{"formula": "theta-aluminum oxide", "sg": "C2/m, no. 12", "case": "vacancy on the oxygen sublattice neighboring a magnesium dopant on an aluminum site (V_O–Mg_Al), charge 0, spin 1/2, on the O site with 3 Al at a mean 1.83 Å and the Al site with 6 O at a mean 1.93 Å, about C1 symmetry, nucleus: Mg with 5 O at 1.95 to 2.10 Å, part of the defect, 3.33 Å from the atom with the most spin", "xc": "HSE", "remark": "this charge is never the stable one; the isotropic part lacks core polarization", "²⁵Mg isotropic hyperfine coupling constant [MHz]": -7.17, "²⁵Mg axial hyperfine parameter b (A∥ = a + 2b) [MHz]": -1.12}
{"formula": "Mo", "sg": "Im-3m", "case": "cleavage through a sheet of V on Mo sites in the (100) plane, 2.52 V per nm² or 1 per 4 primitive cells of the plane, neutral cell, cut between atomic planes 1.58 Å apart", "xc": "r²SCAN", "remark": "this method missed its lab check; r2SCAN probably overstates the clean faces' magnetism", "change in relaxed work of separation per V atom (bulk-to-surface segregation energy, negative if embrittling) [eV]": 0.01, "relative change in relaxed work of separation with respect to the pure crystal [%]": 0.1}
{"formula": "tetragonal NbAl3 (niobium trialuminide)", "sg": "I4/mmm, no. 139", "case": "sulfur trapped by the niobium vacancy", "xc": "r²SCAN", "remark": "not checked against measurements", "log10 of the vacancy concentration per host atom required to trap 50% of the S at 100 °C": -57.6, "log10 of the vacancy concentration per host atom required to trap 50% of the S at 400 °C": -32.3, "log10 of the vacancy concentration per host atom required to trap 50% of the S at 800 °C": -20.6}
{"formula": "the gas-phase ligand exchange SiH2F2 + AlH3 → SiH3F + AlH2F", "xc": "transition-state theory with Eckart tunneling on r2SCAN-D4//ωB97X-D3(BJ)", "remark": "not checked against measurements; overstated, as the saddle lies below the reactants", "log10 rate constant (cm3 molecule-1 s-1, 100 °C, high-P limit)": -10.8, "log10 rate constant (cm3 molecule-1 s-1, 200 °C, high-P limit)": -11.3, "log10 rate constant (cm3 molecule-1 s-1, 300 °C, high-P limit)": -11.6, "log10 rate constant (cm3 molecule-1 s-1, 400 °C, high-P limit)": -11.8}
{"formula": "free-standing (100) slab of nonpolar orthorhombic (Pbcn) ZrO2 with 6 cation layers", "case": "indexed on a 5.0 × 5.6 × 5.2 Å cell, with 1 HF taken up on each face per 29 Å² cell", "xc": "HSE06 on r2SCAN+rVV10 geometries", "remark": "not checked against measurements; the Pbcn crystal isn't quite a minimum; the bare film is only metastable; sensitive to the arrangement of H", "ionization energy shift with respect to the bare film (referenced to the bulk band edge, average of both faces) [eV]": 0.64}
{"formula": "a 4-layer stack of InSe in AbbA BccB AbbA BaaB stacking", "case": "sites lettered from the bottom, anions in capitals", "xc": "rev-vdW-DF2", "remark": "not checked against measurements; sensitive to the choice of valence shells", "interlayer E_bind (per interface) [meV/Å^2]": 15.75}
{"formula": "bare GaAs(110)", "case": "surface As atom (bonded to H and 3 Ga; 0.4 Å below the adsorbate-free surface's top heavy atom) beside the adsorbed product of the step H2 → H* + H* (H2 dissociates at a bond to H), coverage 0.74 per nm²", "xc": "HSE06 ΔSCF on r2SCAN+rVV10 geometries", "remark": "its lab check passed, but had no case like this; its calibration, in a metal, may not carry over; the product may have lower forms", "As 3d5/2 core ionization energy (relative to the vacuum level of the surface with no adsorbate, calibrated using one experimental peak) [eV]": 46.42}
{"formula": "the reaction CH3OH* → CH3O* + H* on Ir(211) precovered with 1.6 (MeCp) per nm²", "case": "1.82 nm² cell", "xc": "r2SCAN+rVV10//rev-vdW-DF2", "remark": "not checked against measurements", "ΔE_r (each adsorbed species calculated separately) [eV]": -0.86}
{"formula": "amorphous InGaZnO_x (In/Ga/Zn molar ratio 1/2/1)", "case": "Zn atom (bonded to 4 O; 3.91 Å from the defect) at an O vacancy holding one H (charge +1; as H on metal; the missing O was bonded to 2 In and 1 Ga; nearest metals Ga at 1.9 Å, In at 2.3 Å, In at 2.3 Å, Zn at 3.0 Å and In at 3.7 Å)", "xc": "HSE06 on r2SCAN geometries", "remark": "such values missed their lab check; a learned potential made the glass", "electric quadrupole interaction constant C_Q(⁶⁷Zn) [MHz]": -14.9}
{"formula": "amorphous Ga-Zn-O with Ga:Zn = 1:1", "case": "Zn atom (neighbours O at 1.97, 2.03 and 2.14 Å; H at 1.55 Å; nearest metal Ga at 2.90 Å; 1.55 Å from the defect) at interstitial H (charge -1; as H on metal; nearest metals Zn at 1.6 Å, Zn at 2.2 Å, Zn at 2.4 Å, Zn at 2.8 Å and Ga at 2.8 Å)", "xc": "HSE06 ΔSCF on r2SCAN geometries", "remark": "not checked against measurements; a learned potential made the glass; usually not the lowest form at this charge; includes a lasting rearrangement of the glass; without the cell's charged background, about 0.2 eV higher per unit of positive charge", "Zn 2p BE shift vs. mean Zn BE of the defect-free film [eV]": 0.32}
{"formula": "water attack on cluster-modeled SiO2 (Si(OSiH3)(OH)2-OSiH3) with Si-O bond rupture in aqueous solution", "case": "2 further explicit waters, in pure water, associative path", "xc": "ωB97M-V/SMD//B3LYP-D4", "remark": "this method missed its lab check", "product complex (PC) electronic energy relative to infinitely separated reactants [kJ mol⁻¹]": -29.6}
{"formula": "ordered Hf0.5Zr0.5O2", "sg": "Pc, no. 7", "case": "sulfur dopant on an oxygen site (S_O), polar orthorhombic phase, Hf and Zr in alternate (001) planes, charge -1, spin 1/2, on the O site with 1 Hf and 2 Zr at a mean 2.11 Å, about C1 symmetry", "xc": "r2SCAN on HSE06 geometries", "N↑ − N↓ summed over all Hf atoms [electrons]": 0.10, "N↑ − N↓ summed over all O atoms [electrons]": 0.28, "N↑ − N↓ summed over all S atoms [electrons]": 0.01, "N↑ − N↓ summed over all Zr atoms [electrons]": 0.60}
{"formula": "hydroxylated wurtzite ZnO(0001) with a bridging OH density of 5.6 × 10¹⁴ cm⁻²", "case": "surface Zn atom (bonded to 3 O, and to O of the adsorbate; 1.4 Å below the adsorbate-free surface's top heavy atom; one of 2 alike) beside intact adsorbed Mo(CO)6, coverage 0.92 per nm²", "xc": "r2SCAN ΔSCF on r2SCAN+rVV10 geometries", "remark": "its lab check passed, but had no case like this; the slab has an unscreened polarization field; the slab's own field lowers the top's lines by roughly 0.2 eV against the substrate's; a bond of the surface opens", "binding energy offset of the zinc 2p3/2 photoemission peak from the substrate's own peak [eV]": 0.22, "initial-state contribution to the Zn 2p3/2 core-level shift relative to the substrate peak [eV]": 0.18}
{"formula": "Ni at the [1-100](11-24) STGB in hcp Ru (tilt axis [1-100], boundary plane (11-24))", "case": "substituting on the most compressed Ru site, one solute atom per 0.65 nm²", "xc": "r²SCAN", "remark": "this method missed its lab check", "solute segregation energy, referenced to a substitutional site in bulk Ru (negative values favour segregation) [eV]": -0.17}
{"formula": "amorphous In-Zn-O with In:Zn = 1:3", "case": "O atom (bonded to 2 In and 2 Zn; to 2 In and 1 Zn without the defect; 3.36 Å from the defect) at interstitial H (charge +1; as a hydroxyl; nearest metals Zn at 2.4 Å, Zn at 2.4 Å, Zn at 2.5 Å, Zn at 2.5 Å and In at 3.0 Å)", "xc": "LAK on r2SCAN geometries", "remark": "such values missed their lab check; a learned potential made the glass; includes a lasting rearrangement of the glass", "¹⁷O QCC (C_Q) [MHz]": -3.34}
{"formula": "hydroxylated m-HfO2(-111) termination (per nm²: 2.3 terminal OH, 2.3 μ-OH, 2.3 H2O)", "case": "surface Hf atom (bonded to 6 O, and to O of the adsorbate; 1.9 Å below the adsorbate-free surface's top heavy atom) beside the adsorbed product of the step O-H* + AlMe2(OiPr) → O-AlMe(OiPr)* + CH4, coverage 0.76 per nm²", "xc": "PBEsol ΔSCF on r2SCAN+rVV10 geometries", "remark": "its lab check passed, but had no case like this; its calibration, in a metal, may not carry over; the product may have lower forms; less sure for a transition metal in a compound", "Hf 4f7/2 core ionization energy (relative to the vacuum level of the surface with no adsorbate, calibrated using one experimental peak) [eV]": 20.76}
{"formula": "bare Au(111)", "case": "reaction NH3 → NH2* + H* (dissociative adsorption), 1.16 nm² cell", "xc": "r2SCAN+rVV10", "TS bond length of the H–N bond that is cleaved [Å]": 1.97, "lower limit of the transition-state imaginary frequency [cm^-1]": 473}
{"formula": "single Ir adatom on the Fe(100) surface", "xc": "r2SCAN+rVV10", "remark": "this method missed its lab check on barriers", "E_a for exchange with a surface atom [eV]": 1.197}
{"formula": "O vacancy with added SH near the interface of amorphous Al2O3 on amorphous InGaZnO4", "case": "0.6 Å into the amorphous Al2O3 from interface 1", "xc": "HSE", "remark": "one site in one model; a lower structure may be missing; the passivant doesn't stay bonded at the defect; the defect moves or rebonds away from this site; includes a wider rearrangement of the stack; its depth differs with its charge; not checked against measurements", "energy gain upon attaching a gas-phase SH radical (E_F − E_VBM = 0 in amorphous InGaZnO4) [eV]": 4.25}
{"formula": "Sn substituted for one Si atom in the top plane of the Si-terminated hexagonal MoSi2(10-11) surface", "xc": "rev-vdW-DF2", "Δz of Sn from the topmost clean-surface atoms (positive outward) [Å]": 0.48, "off-site relaxation distance of tin [Å]": 0.49, "shortest Sn–Si distance [Å]": 2.70, "shortest Sn–Mo distance [Å]": 2.95, "Bader charge on Sn [e]": 0.23, "maximum displacement of the host atoms [Å]": 0.16}
{"formula": "a-As2Se3", "case": "one NH3 molecule, at one cell's lowest site, centred 2.97 Å from the nearest atom of the undisturbed glass, closest contact N to As 2.64 Å", "xc": "r2SCAN on r2SCAN+rVV10 geometries", "remark": "not checked against measurements; a learned potential made the glass", "binding energy of the dissolved species in the host (free gas as zero, negative if bound) [eV]": -0.29}
{"formula": "Sn_Ni defect at a site 1.7 Å under the (100) surface of ferromagnetically ordered Ni", "xc": "rev-vdW-DF2", "Δz of Sn from the topmost clean-surface atoms (positive outward) [Å]": -1.60, "off-site relaxation distance of tin [Å]": 0.09, "shortest Sn–Ni distance [Å]": 2.52, "Bader charge on Sn [e]": 0.62, "change in the total magnetic moment of the slab [μ_B]": -3.0, "maximum displacement of the host atoms [Å]": 0.19}
{"formula": "amorphous In-Ga-O with In:Ga = 1:2", "case": "O atom (bonded to 1 In and 2 Ga; 3.45 Å from the defect) at an O vacancy (charge 0; the missing O was bonded to 1 In and 2 Ga; nearest metals In at 1.6 Å, Ga at 1.7 Å, Ga at 2.4 Å, Ga at 3.2 Å and Ga at 3.7 Å)", "xc": "r²SCAN", "remark": "such values missed their lab check; a learned potential made the glass", "¹⁷O QCC (C_Q) [MHz]": 5.37, "electric-field-gradient (EFG) asymmetry η": 0.18}
{"formula": "triclinic ordered GeSe0.75S0.25", "sg": "P-1, no. 2", "case": "zinc dopant on a germanium site (Zn_Ge), an ordered alloy, on the 2i site with 1 S + 2 Se neighbours at a mean 2.53 Å", "xc": "r2SCAN+rVV10 with HSE06 band edges", "remark": "a charge may not be stable", "most positive stable charge state [e]": 0.00, "lower end of the stable charge-state range [e]": -2}
{"formula": "Ga vacancy near the Al2O3/In0.5Ga0.5As(110) interface", "case": "1.0 Å into the In0.5Ga0.5As from interface 1, the upper (110) face of In0.5Ga0.5As against Al2O3, at a site bonded to 3 As + 1 O", "xc": "HSE", "remark": "one site in one model; one charge is only metastable; includes a wider rearrangement of the stack; the carrier is trapped on other atoms nearby; not converged with the cell's size; this method missed its lab check", "(-1/-2) charge transition level above the VBM of In0.5Ga0.5As [eV]": 1.13, "E_C − E_t (-1/-2, In0.5Ga0.5As) [eV]": -0.62, "E_t − E_v (-1/-2), a-Al2O3 [eV]": 5.23, "E_C − E_t (-1/-2, a-Al2O3) [eV]": 0.20}
{"formula": "hexagonal boron nitride", "case": "oxygen dopant on a nitrogen site (O_N), net spin 0 μB at charge +1 and 1 μB at charge 0", "xc": "HISS", "remark": "the carrier changes its orbital on the way; such barriers missed their lab check, and real ones can be far lower", "E_b,p (classical, CC diagram, q = 0 before capture) [eV]": 2.38}
{"formula": "clean anatase-TiO2(101) slab", "case": "surface Ti atom (bonded to 5 O, and to N of the adsorbate; 0.7 Å below the adsorbate-free surface's top heavy atom) beside intact adsorbed N2H4, coverage 0.86 per nm²", "xc": "HSE06 ΔSCF on r2SCAN+rVV10 geometries", "remark": "its calibration, in a metal, may not carry over; less sure, as electrons probably drifted into a level that the hole pulls down; less sure for a transition metal in a compound", "Ti 2p3/2 core ionization energy (relative to the vacuum level of the surface with no adsorbate, calibrated using one experimental peak) [eV]": 463.53}
{"formula": "amorphous Ga-Zn-O with Ga:Zn = 1:2", "case": "O atom (bonded to 1 Ga and 3 Zn; 3.44 Å from the defect) at an O vacancy (charge +2; the missing O was bonded to 1 Ga and 2 Zn; nearest metals Zn at 1.8 Å, Ga at 1.9 Å, Zn at 2.2 Å, Ga at 3.1 Å and Zn at 3.4 Å)", "xc": "r²SCAN", "remark": "not checked against measurements; a learned potential made the glass; includes a lasting rearrangement of the glass; without the cell's charged background, about 0.2 eV higher per unit of positive charge; with the core hole its sign may differ", "O 1s BE shift (initial state only) vs. mean O BE of the defect-free film [eV]": -0.15, "initial-state chemical shift of the O 1s XPS binding energy from the same atom's defect-free value [eV]": -0.08}
{"formula": "fifth transition state in the aqueous cleavage of the Si-N bond of SiF3-NHSi(OH)3 (a cluster model of silicon nitride) by water (helped by H3PO4)", "case": "3 further explicit waters, etchant at 1 mol/L, associative path; at this point: 2 H transfers", "xc": "B3LYP-D4/C-PCM", "d(Si–N) for the bond to the leaving group [Å]": 1.970, "magnitude of the imaginary wavenumber [cm^-1]": 180}
{"formula": "amorphous Ga2O3", "case": "H atom (of a hydroxyl; nearest O at 0.976 and 1.99 Å; its O has Ga at 1.92 Å (which has 5 O), Ga at 1.96 Å (3 O)) at interstitial H (charge -1; as a hydroxyl; nearest metals Ga at 2.4 Å, Ga at 2.5 Å, Ga at 2.7 Å, Ga at 2.9 Å and Ga at 3.2 Å)", "xc": "LAK on r2SCAN geometries", "remark": "such values missed their lab check, which had only other elements; a learned potential made the glass; metals trap two of the electrons; includes a lasting rearrangement of the glass", "²H NMR quadrupolar coupling parameter C_Q [MHz]": 0.264, "electric-field-gradient (EFG) asymmetry η": 0.05}
{"formula": "Si-O bond breaking by F⁻(aq) in SiO2 modeled as a Si(OSiH3)F2-OSiH3 cluster", "case": "2 further explicit waters, etchant at 1 mol/L, an alternative to the lowest path found, associative path", "xc": "LC-ωPBE-D3(BJ)/SMD//B3LYP-D4", "remark": "this method missed its lab check; rough, as a constrained structure stands in for a saddle", "ΔG‡ at 25 °C (maximum rise in G from the reactants or any prior minimum) [kJ mol⁻¹]": 59.5}
{"formula": "Os substitutional at the Pt site of freestanding single-layer 1T-PtS2", "xc": "dielectric-dependent range-separated hybrid r2SCAN", "remark": "such values missed their lab check", "ε(+/0) − E_v [eV]": 0.75, "E_c − ε(+/0) [eV]": 2.41, "vacuum-aligned ε(+1/0) [eV]": -6.52, "ε(0/-) − E_v [eV]": 1.98, "E_c − ε(0/-) [eV]": 1.18, "vacuum-aligned ε(0/-1) [eV]": -5.28}